Calculated properties

[PBEsol] FrScSe2 (P63/mmc) (remark: without LO-TO splitting): top zone-centre optical mode = 279 cm^-1
[PET-MAD-S 1.6 (machine-learned potential)] Mg3Sc4Al (P4/mmm) (remark: without LO-TO splitting): top zone-centre optical mode = 279 cm^-1